Computed values

Compound  Symmetry  System  Theory  Remark  Result
am-InGaZnO4  -  O atom (bonded to 2 In and 1 Ga; 2.53 Å from the defect) at interstitial H (charge -1; as a hydroxyl; nearest metals In at 2.6 Å, Zn at 2.6 Å, Ga at 2.7 Å, Ga at 2.8 Å and In at 3.0 Å)  r²SCAN  such values missed their lab check; a learned potential made the glass; metals trap two of the electrons, and in HSE06 such forms are almost never as stable as charge +1; includes a lasting rearrangement of the glass  ¹⁷O quadrupolar coupling constant C_Q 5.39 MHz; quadrupolar asymmetry parameter ηQ 0.51
nitrogen-on-oxygen substitutional defect in amorphous indium-gallium-zinc oxide (In:Ga:Zn molar ratio of 1:4:1)  -  in place of an O atom that had three Ga neighbors at 1.85, 1.91 and 2.01 Å, Fermi level at the bottom of the conduction band, with 1/2 N2 and 1/2 O2 as references  HSE06 (relaxed in HSE06)  a learned potential made the glass; not checked against measurements, and a related check on crystals missed; one site in one model  defect formation energy, q = +1 4.76 eV; defect formation energy, q = 0 4.38 eV; defect formation energy, q = -1 3.43 eV
gaseous PdCpF  -  name: (cyclopentadienyl)fluoropalladium  ωB97X-D3(BJ)  a ground state's spin is unsure  zero-point energy 2.321 eV
a free-standing (001) film of 6 cation layers cut from tetragonal (P42/nmc) ZrO2  -  indexed on a 3.6 × 3.6 × 5.2 Å cell, with 1 HF taken up on each face per 26 Å² cell  r2SCAN+rVV10  not checked against measurements; the film left that phase as it relaxed, and what it became depends on the search  average cation Bader charge in cation layer 1 from the surface (averaged over both surfaces) 2.68 e; average cation Bader charge in cation layer 2 from the surface (averaged over both surfaces) 2.68 e; average cation Bader charge in cation layer 3 from the surface (averaged over both surfaces) 2.68 e
surface reaction MoOCl4(ads) + AlH3(ads) → AlH3Cl(ads) + MoOCl3(ads) on Mo(110)  -  -  harmonic transition-state theory on r2SCAN+rVV10//rev-vdW-DF2  the same calculation in rev-vdW-DF2 missed its lab check on barriers; a bond is so stretched that an adsorbate may be little more than its pieces; the barrier may be far too high, as the path may not begin at the reactant's lowest pose; only an estimate, as no saddle converged  base-10 logarithm of the per-site reverse rate constant in s⁻¹ at 300 °C and unit coverages 0.4
SiCl3OC(CH3)(CHC(CH3)(O)) adsorption on Si-terminated NiSi2(111)  -  -  rev-vdW-DF2  this method missed its lab check on binding energies; a lower, chelated state may have been missed  harmonic Gibbs free energy of adsorption at 10 Pa and 200 °C -0.13 eV; harmonic Gibbs free energy of adsorption at 10 Pa and 300 °C 0.18 eV; harmonic Gibbs free energy of adsorption at 10 Pa and 400 °C 0.48 eV
pristine Ir(111)  -  F atom (in F5Mo; bonded to Mo, and to Ir of the surface; one of 2 alike) of the adsorbed product of the step MoF6 → MoF5* + F*, at a coverage of 0.98/nm²  r2SCAN ΔSCF on r2SCAN+rVV10 geometries  its lab check passed, but had no case like this; the product may have lower forms  fluorine 1s electron binding energy below the Fermi level after calibration against a single experimental peak 683.00 eV
loss of one Cl atom from adsorbed SiCl2N(CH3)2 to the Co/Si-terminated CoSi(100) surface, leaving SiClN(CH3)2* and Cl*  -  -  harmonic transition-state theory on RPBE//rev-vdW-DF2  -  200 °C forward rate constant, log10(k/s⁻¹) 5.5; 300 °C forward rate constant, log10(k/s⁻¹) 6.8; 400 °C forward rate constant, log10(k/s⁻¹) 7.7; base-10 logarithm of the per-site reverse rate constant in s⁻¹ at 300 °C and unit coverages 8.4
the aqueous conversion of [NbOF3(OH)(H2O)]⁻ (distorted octahedral, singlet) to [NbOF3(OH)]⁻ (square pyramidal, singlet)  -  balanced by liquid water  ωB97M-V/SMD//B3LYP-D4 with no outer waters  not checked against measurements  ΔG° at 25 °C 7.2 kJ/mol
Cl/Si(100)-(2×1) at one Cl per dimer atom  -  SnCl4 adsorbed, 1.18 nm² supercell, gas pressure 10 Pa  transition-state theory on HSE06-D3(BJ)//r2SCAN+rVV10  not checked against measurements  log10 θeq of the intact molecule at 250 °C, neglecting reactions -8.9
the gas-phase oxidative addition Ru(C6H6) + H2 → RuH2(C6H6)  -  -  ωB97M-V//ωB97X-D3(BJ) (ωB97X-V for some structures)  this method missed its lab check on transition metals' reaction enthalpies  ΔH_rxn at 298 K -126.2 kJ/mol; Gibbs free energy of reaction at 100 °C and 1 bar -83.6 kJ/mol; Gibbs free energy of reaction at 200 °C and 1 bar -71.4 kJ/mol; Gibbs free energy of reaction at 300 °C and 1 bar -58.9 kJ/mol; Gibbs free energy of reaction at 400 °C and 1 bar -46.4 kJ/mol
SiCl(CH3)3 + HCOOH → SiCl(CH3)2(OCHO) + CH4 (gas-phase protonolysis)  -  -  ωB97M-V//ωB97X-D3(BJ)  this method missed its lab check on activation energies  activation enthalpy at 298 K relative to the separated reactants on the singlet surface 147.8 kJ/mol
the reaction SiH2Cl2* → SiH2Cl* + Cl* on Si-terminated C49-TiSi2(021) (axes a < c < b)  -  -  RPBE//rev-vdW-DF2  DFT didn't follow the whole path; the reactant is unbound in this method, so this means little  activation barrier relative to the adsorbed reactant 0.83 eV
SiO2 on biaxially strained Si0.75Ge0.25(001) (in-plane lattice constant of Si)  -  Si dangling bond (backed by two Si and one Ge, a centre of the Pb family) near the interface, 0.9 Å into the Si0.75Ge0.25 from interface 1, total charge 0, reaction: Si-H + HF → Si-F + H2  r2SCAN + harmonic transition-state theory  one path at one site in one model; the products have a lower arrangement; only H's modes are counted; no tunnelling; not checked against measurements  reverse H/D kinetic isotope effect at 125 °C 2.0; reverse H/D kinetic isotope effect at 400 °C 2.0
atomic Cl adsorbed on Si-terminated ZrSi2(021) (axes c < a < b)  -  -  optB88-vdW//rev-vdW-DF2  the same calculation in rev-vdW-DF2 missed its lab check on binding energies  harmonic Gibbs free energy of adsorption at 10 Pa and 200 °C -2.89 eV; harmonic Gibbs free energy of adsorption at 10 Pa and 300 °C -2.68 eV; harmonic Gibbs free energy of adsorption at 10 Pa and 400 °C -2.47 eV
AlSb  F-43m  Sn on Sb's site, charge -1  GGA-PBEsol  -  tin–aluminum distance for the 4 closest aluminum neighbors 2.62 Å; harmonic tin–aluminum stretch constant for the 4 closest aluminum atoms 6.0 eV/Å²
adsorbed HCOO on Ru(0001) (cyclopentadienyl precoverage 1.9 nm⁻²)  -  surface cell area 1.59 nm²  r2SCAN+rVV10//rev-vdW-DF2  the same calculation in rev-vdW-DF2 missed its lab check on clean surfaces; the clean surface's cell may differ in width  adsorption energy difference from the bare surface (positive if weaker) -0.27 eV
alpha-alumina  R-3c  point defect Sb_Al, charge state -1, total spin 1/2, approximate point group C3  HSE  -  integrated spin density summed over all Al sites 0.04 electrons; integrated spin density summed over all O sites 0.42 electrons; integrated spin density summed over all Sb sites 0.54 electrons
CO on clean W(110)  -  0.88 intact molecules per nm²  r2SCAN+rVV10  -  surface deformation energy 0.17 eV; adsorbate deformation energy 0.78 eV; interaction term of the adsorption energy, with adsorbate and surface in their deformed geometries -3.26 eV; ΔEc,nl on adsorption (nonlocal dispersion term) -0.19 eV; change in zero-point energy upon adsorption 0.05 eV; ω_max of the adsorbate (harmonic) 1425 cm-1
Al  Fm-3m  Mn-N pair (Mn on Al's site and interstitial N), 108-site supercell  PBEsol on rescaled r2SCAN geometries  not checked against measurements; takes r2SCAN's k-mesh correction, which is too large for this functional; may not be converged with the k-mesh  binding energy (most stable structure identified, positive for attraction and negative for repulsion) 0.080 eV
amorphous Si3N4 surface with 4.3 NH2 and 4.3 NH groups per nm²  -  surface N atom (bonded to H and Si, and to C of the adsorbate; 0.5 Å below the adsorbate-free surface's top heavy atom) beside reacted 3-hexyne (inserted into a surface Si-N bond), at a coverage of 0.86/nm²  r2SCAN ΔSCF on r2SCAN+rVV10 geometries  its lab check passed, but had no case like this; one small patch, and a learned potential made the glass; the surface is metastable, as it has a lower form; other products may be lower  N 1s BE (vs. E_vac of the adsorbate-free surface, one-point calibration to experiment) 402.15 eV; N 1s CLS relative to the substrate component 1.13 eV; initial-state part of BE(N 1s) − BE(substrate N 1s) 0.80 eV; final-state term of ΔEB(N 1s) relative to the substrate peak 0.33 eV
lone Mo adatom on a suspended h-BN sheet, one layer thick, with a tetravacancy of one N and its three neighbours, its 6 edge atoms each saturated with one H  -  -  RPBE on r2SCAN+rVV10 geometries  not checked against measurements; assumes that the spin changes freely  through-plane migration barrier across the sheet from the landing site 1.68 eV
amorphous In-Ga-Zn oxide (In:Ga:Zn = 5:1:6)  -  Ga atom (neighbours O at 1.84, 1.85 and 1.87 Å; H at 1.64 Å; nearest metal Zn at 3.01 Å; 1.64 Å from the defect) at an O vacancy holding two H (charge +2; as one H on metal and a hydroxyl; the missing O was bonded to 1 In, 1 Ga and 1 Zn; nearest metals Zn at 1.7 Å, Ga at 2.0 Å, In at 2.8 Å, Zn at 3.3 Å and Zn at 3.3 Å)  HSE06 on r2SCAN geometries  such values missed their lab check; a learned potential made the glass  ⁷¹Ga QCC (C_Q) -15.8 MHz; quadrupolar asymmetry parameter ηQ 0.33
wurtzite AlN alloyed with Dy at 25% of the cation sites  -  relaxed lattice parameters and positions (zero stress), one Al36Dy12N48 SQS, no configurational averaging  r2SCAN+rVV10  -  volumetric mass density 5.194 g/cc; effective IR-active phonon frequency for E ⊥ c 569 cm-1; effective polar-mode frequency along the c-axis 485 cm-1
gaseous SiF2Cl  -  name: chlorodifluorosilyl radical  B2GP-PLYP-D3(BJ)//ωB97X-D3(BJ)  not checked against measurements  vertical IP 10.02 eV; vertical EA 1.64 eV; vertical detachment energy of the anion 3.43 eV
gas-phase ligand exchange MoH2Cp2 + AlH3 → MoH3Cp + AlH2Cp  -  -  r2SCAN-D4//ωB97X-D3(BJ)  not checked against measurements  enthalpy of the singlet transition state for step 1 of 2 relative to the separated reactants at 298 K 61.7 kJ/mol
chlorine-on-oxygen substitutional defect in amorphous indium-gallium-zinc oxide (In:Ga:Zn molar ratio of 1:2:1)  -  site: O, original coordination: 2 Ga (1.84, 1.87 Å) + 1 Zn (2.33 Å), Fermi level: CBM, reference states: ½Cl2 and ½O2  HSE06 (relaxed in HSE06)  a learned potential made the glass; not checked against measurements; one site in one model  defect formation energy, q = +1 1.19 eV; defect formation energy, q = -1 2.81 eV
alpha-quartz silica  -  Hf_Si–O_i, charge -1, spin 1/2, about C1 symmetry, nucleus: O with 1 Si at 1.68 Å and 1 Hf at 2.05 Å, part of the defect, 2.05 Å from the atom with the most spin  HSE  -  a_iso(¹⁷O) -23.3 MHz; anisotropic ¹⁷O hyperfine coupling constant b (A∥ = a + 2b) -74.7 MHz; ¹⁷O CQ -5.16 MHz; electric field gradient asymmetry parameter 0.56; Voronoi spin population of the atom 0.437 electrons; net s-electron spin within the atom's projector augmented-wave sphere 0.006 electrons
dissociation of adsorbed Ta(CH3)2 into adsorbed Ta(CH3) and CH3 on the Al-terminated Al3Ta(110) surface  -  -  harmonic transition-state theory on optB88-vdW//rev-vdW-DF2  the same calculation in rev-vdW-DF2 missed its lab check on barriers; the saddle has no imaginary mode on a rigid slab  200 °C forward rate constant, log10(k/s⁻¹) 4.0; 300 °C forward rate constant, log10(k/s⁻¹) 5.5; 400 °C forward rate constant, log10(k/s⁻¹) 6.6; base-10 logarithm of the per-site reverse rate constant in s⁻¹ at 300 °C and unit coverages 9.3
reaction Cu(CH3CH(CH2)CH3)* + H* → Cu* + CH3CH(CH3)CH3* on Al-terminated θ-CuAl2(001)  -  -  harmonic transition-state theory on r2SCAN+rVV10//rev-vdW-DF2  the same calculation in rev-vdW-DF2 missed its lab check on barriers; a lower minimum lies just before the saddle  log10 of the forward rate constant in s⁻¹ at 200 °C, per site at unit coverages 6.5; log10 of the forward rate constant in s⁻¹ at 300 °C, per site at unit coverages 7.6; log10 of the forward rate constant in s⁻¹ at 400 °C, per site at unit coverages 8.4
gas-phase ion-pair process e⁻ + Y(SH)3 → Y(SH)2⁺ + SH⁻ + e⁻  -  -  PBE0-D3(BJ)//ωB97X-D3(BJ)  not checked against measurements  thermochemical reaction threshold ΔE(0 K) 8.01 eV
adsorbate-free CoSi2(111) cut to expose an intact Si-Co-Si sandwich layer  -  surface Si atom (bonded to 3 Co and 2 Si, and to Al of the adsorbate; level with the adsorbate-free surface's top heavy atom; one of 3 alike) beside reacted AlMe3 (split into CH3Al (on Co and Si) and 2 × CH3 (on Si)), at a coverage of 0.91/nm²  PBEsol ΔSCF on r2SCAN+rVV10 geometries  its lab check passed, but had no case like this; other products may be lower  silicon 2p3/2 electron binding energy below the Fermi level after calibration against a single experimental peak 98.96 eV; Si 2p3/2 CLS relative to the substrate component -0.62 eV